Crystal  Symmetry  Case  Theory  Remark  Result
β-Si3N4(0001) surface with 6.0 NH2 and 6.0 NH groups per nm²  -  N atom (in C4H12N2Si; bonded to 2 C and Si; N-C 1.38 to 1.45 Å, N-Si 1.75 Å) of the adsorbed product of the step N-SiH(NMe2)2* + H → N-SiH(NMe2)(NMeCH2)* + H2 (earlier: SiH(NMe2)3 binds at N-H and loses NMe2 as HNMe2), areal coverage of 0.67 per square nanometer  r2SCAN ΔSCF on r2SCAN+rVV10 geometries  its lab check passed, but had no case like this; the product may have lower forms  binding energy Eb of the nitrogen 1s level with respect to the vacuum level of the surface without adsorbates (calibrated to one measured line) 403.02 eV; N 1s binding energy shift relative to the substrate peak 2.60 eV; initial-state term of ΔEB(N 1s) relative to the substrate line 1.90 eV; final-state component of the N 1s CLS (referenced to the substrate line) 0.70 eV
amorphous indium-gallium oxide (2:1 In:Ga)  -  Ga atom (with a share of the trapped electrons; neighbours O at 1.82, 1.86, 1.92 and 1.94 Å; nearest metal In at 3.01 Å; 1.99 Å from the defect) at an O vacancy (charge 0; the missing O was bonded to 1 In and 2 Ga; nearest metals Ga at 1.7 Å, Ga at 2.0 Å, In at 2.4 Å, In at 2.9 Å and Ga at 3.7 Å)  r2SCAN  not checked against measurements; a learned potential made the glass; it may ionize in a larger cell; with the core hole its sign may differ  Ga 1s binding energy shift in the initial-state approximation, relative to the Ga mean in the pristine film 0.40 eV; change in the atom's initial-state Ga 1s binding energy on introducing the defect 0.42 eV
TiSi  Pnma  interstitial Ru  r2SCAN  not checked against measurements  heat of solution of Ru from bulk ruthenium 3.42 eV
wurtzite AlN  P63mc  C on N's site next to Ge on Al's site, charge -1, spin 1/2, about Cs symmetry, nucleus: Al with 4 N at 1.86 to 1.92 Å, 3.15 Å from the atom with the most spin  DD-PBE0 on HSE06 geometries  this charge is never the stable one  aluminum-27 nuclear quadrupole coupling eQV_zz/h 4.78 MHz; site spin magnetisation (Voronoi-cell integration) 0.013 electrons
polar orthorhombic (Pca21) ZrO2  -  (011) film at +1% biaxial strain, uniform polarization reversal with oxygen crossing the cation planes, through Pbcm  r2SCAN+rVV10  not checked against measurements  energy barrier to polarisation reversal, ΔEb 132.6 meV per formula unit; switched charge density along c divided by two (Ps) 67.9 μC cm⁻²; OOP spontaneous polarization 47.4 μC cm⁻²
Re on Ta's site in amorphous Ta75Si25  -  mean over sites  r2SCAN  not checked against measurements; a learned potential made the glass; sites were chosen for an easy hop of the host's atom  defect-pair binding energy with a neighbouring V_Ta (positive: attractive, negative: repulsive) -0.08 eV; barrier to jump into a neighbouring Ta vacancy 1.44 eV; activation energy offset from tantalum self-diffusion by vacancy hopping (migration energy difference minus vacancy binding energy) 1.03 eV
Cl-doped 2H-WSe2 (P63/mmc, 6.25% of Se sites substituted, 2.0×10²¹ cm⁻³)  -  ordered uncharged dopants in a bulk layered crystal, r2SCAN+rVV10-optimized lattice of the undoped material, spin-orbit effects ignored  r2SCAN on r2SCAN+rVV10 geometries  the same calculation in HSE06 missed its lab check  calculated change in Eg with doping (host-like valence edge to host-like conduction edge) -0.101 eV
interstitial H near the interface of HfO2 on GaN(0001)  -  2.5 Å into the GaN from interface 1, the Ga face, (0001), of GaN against HfO2, bonded to 1 N at charge +1, bonded to 3 Ga at charge -1  HISS  one site in one model; shallow levels aren't counted  charge state with minimum formation energy at the GaN VBM 1 e; thermodynamically stable charge state at EF = E_CBM in GaN -1 e
In2O3 in the amorphous state  -  O atom (bonded to 4 In; 3.16 Å from the defect) at interstitial H (charge -1; as H on metal; nearest metals In at 1.9 Å, In at 2.7 Å, In at 2.9 Å, In at 3.1 Å and In at 3.2 Å)  HSE06 on r2SCAN geometries  such values missed their lab check; a learned potential made the glass; usually not the lowest form at this charge  oxygen-17 quadrupolar coupling C_Q 2.22 MHz
the reaction Cu(P(CH3)3)(acac)* → Cu(acac)* + P(CH3)3* on Al-terminated θ-CuAl2(001) precovered with 1.6 acac per nm²  -  1.83 nm² cell, acac: acetylacetonate  harmonic transition-state theory on RPBE//rev-vdW-DF2  the saddle has no imaginary mode on a rigid slab; the surface itself rearranges; any barrier to entering the layer is left out; may be too fast, as any rise to the separated fragments isn't counted  log10(sr) at 300 °C, with sr the reactive sticking coefficient without blocking by the layer -8.5
antipolar Pbca Hf0.5Zr0.5O2 (100) slab in vacuum (6 cation layers)  -  indices in the a, b, c = 10.0, 5.2, 5.1 Å setting, Hf/Zr alternating plane by plane, after adsorption of 2 HF per side per 27 Å² cell  HSE06 on r2SCAN+rVV10 geometries  not checked against measurements; sensitive to the arrangement of H  absolute difference in E_vac between the top and bottom surfaces 0.00 eV
a-InGaZnO4 model prepared by cooling at 3 K/ps  -  O atom (bonded to 2 Ga and 2 Zn; 3.67 Å from the defect) at interstitial H (charge +1; as a hydroxyl; nearest metals Ga at 2.4 Å, Zn at 2.5 Å, In at 2.9 Å, Zn at 3.0 Å and Ga at 3.3 Å)  r2SCAN  such values missed their lab check; a learned potential made the glass; the sign means little, as η is near 1  oxygen-17 quadrupolar coupling C_Q 3.26 MHz; electric field gradient asymmetry parameter 0.93